Computed values

1. Mg2Mo3O8 (P63mc): optB88-vdW (remark: doubtful: it includes the strain energy of another functional's geometry) formation enthalpy -2.50 eV/atom
2. Ti<sub>2</sub>Ni<sub>2</sub>Al (P4/mbm): PET-OMat-S (machine-learned potential) formation enthalpy -0.51 eV/atom
3. Sr<sub>2</sub>MnO<sub>3</sub>F (P4/nmm): optB88-vdW (remark: not the ground state; doubtful: it includes the strain energy of another functional's geometry) formation enthalpy -3.08 eV/atom
4. LuWO<sub>4</sub> (C2/c): HSE06 (remark: doubtful: it includes the strain energy of another functional's geometry) formation enthalpy -2.68 eV/atom
5. TaRh2 (Cmcm): r2SCAN formation enthalpy -0.58 eV/atom
6. TaSe2H (R3m), sheet, 1 layer: LDA formation enthalpy -0.82 eV/atom
7. PtNiAgAl3 (P3m1): PBEsol formation enthalpy -0.44 eV/atom
8. GdScSi (I4/mmm): r2SCAN (remark: doubtful: it includes the strain energy of another functional's geometry) formation enthalpy -0.73 eV/atom